Simulation summary

With HSE06 on r2SCAN geometries, we obtain for an O atom (bonded to 4 Ga; 3.25 Å from the defect) at an O vacancy holding two H (charge +2; as one H on metal and a hydroxyl; the missing O was bonded to 1 In and 2 Ga; nearest metals Ga at 1.8 Å, Ga at 1.9 Å, In at 2.3 Å, Ga at 3.1 Å and Ga at 3.3 Å) in amorphous In-Ga-O with In:Ga = 1:5 (remark: such values missed their lab check; a learned potential made the glass) a ¹⁷O quadrupolar coupling constant C_Q of -3.17 MHz.

Calculations on an O atom (bonded to 1 In and 2 Ga; 3.09 Å from the defect) at an O vacancy (charge +2; the missing O was bonded to 1 In, 1 Ga and 1 Zn; nearest metals Zn at 1.7 Å, Ga at 1.9 Å, In at 2.3 Å, Ga at 3.5 Å and Ga at 3.8 Å) in amorphous In-Ga-Zn oxide (In:Ga:Zn = 2:3:1) with LAK on r2SCAN geometries (remark: such values missed their lab check; a learned potential made the glass) yield a ¹⁷O quadrupolar coupling constant C_Q of 5.42 MHz.

With LAK on r2SCAN geometries, we obtain for an O atom (bonded to 3 In and 1 Zn; 2.58 Å from the defect) at an O vacancy holding one H (charge -1; as H on metal; the missing O was bonded to 3 In; nearest metals In at 1.9 Å, In at 2.0 Å, In at 2.7 Å, Zn at 3.0 Å and Zn at 3.1 Å) in amorphous In-Zn-O with In:Zn = 2:1 (remark: such values missed their lab check; a learned potential made the glass; it may ionize in a larger cell; metals trap two of the electrons, and in HSE06 such forms are almost never as stable as charge +1) a ¹⁷O quadrupolar coupling constant C_Q of 2.28 MHz.

With HSE06 on r2SCAN geometries, we obtain for an O atom (bonded to 2 In and 1 Zn; 3.52 Å from the defect) at interstitial H (charge -1; as H on metal; nearest metals Ga at 1.6 Å, In at 2.0 Å, In at 3.1 Å, In at 3.3 Å and In at 3.4 Å) in amorphous 4:1:1 indium-gallium-zinc oxide (remark: such values missed their lab check; a learned potential made the glass; usually not the lowest form at this charge; includes a lasting rearrangement of the glass) a ¹⁷O quadrupolar coupling constant C_Q of 5.56 MHz.

Calculations on an O atom (bonded to 2 In and 1 Ga; 3.46 Å from the defect) at interstitial H (charge -1; as a hydroxyl; nearest metals Ga at 2.3 Å, In at 2.3 Å, In at 2.6 Å, In at 2.9 Å and Ga at 2.9 Å) in amorphous In-Ga-Zn oxide (In:Ga:Zn = 3:2:1) with r2SCAN meta-GGA (remark: such values missed their lab check; a learned potential made the glass; it may ionize in a larger cell; metals trap two of the electrons, and in HSE06 such forms are almost never as stable as charge +1) yield a ¹⁷O quadrupolar coupling constant C_Q of 4.83 MHz and an EFG asymmetry parameter η of 0.32.

With HSE06 on r2SCAN geometries, we obtain for an O atom (neighbours In at 2.05 Å (which has 4 O), In at 2.15 Å (5 O), In at 2.25 Å (5 O), In at 2.38 Å (6 O); 2.63 Å from the defect) at an O vacancy (charge +2; the missing O was bonded to 2 In and 2 Zn; nearest metals Zn at 2.3 Å, In at 2.4 Å, In at 2.4 Å, Zn at 2.7 Å and In at 3.8 Å) in amorphous In-Zn oxide (In:Zn = 5:1) (remark: such values missed their lab check; a learned potential made the glass) a ¹⁷O quadrupolar coupling constant C_Q of -1.80 MHz and an EFG asymmetry parameter η of 0.67.

Calculations on an O atom (bonded to 3 In and 1 Zn at 2.00 to 2.21 Å) in amorphous 10:1:1 indium-gallium-zinc oxide (defect-free, quenched sample 5) with r2SCAN with semicore states (remark: such values missed their lab check; a learned potential made the glass) yield a ¹⁷O quadrupolar coupling constant C_Q of -1.81 MHz.

Calculations on an O atom (of a hydroxyl; neighbours Ga at 1.83 Å (which has 4 O), Ga at 1.92 Å (5 O); H at 1.013 Å; 1.01 Å from the defect) at interstitial H (charge +1; as a hydroxyl; nearest metals Zn at 2.5 Å, Ga at 2.5 Å, Ga at 2.5 Å, Ga at 2.6 Å and Zn at 2.8 Å) in amorphous Ga-Zn oxide (Ga:Zn = 1:1) with HSE06 on r2SCAN geometries (remark: such values missed their lab check; a learned potential made the glass; includes a lasting rearrangement of the glass) yield a ¹⁷O quadrupolar coupling constant C_Q of 7.56 MHz and an EFG asymmetry parameter η of 0.33.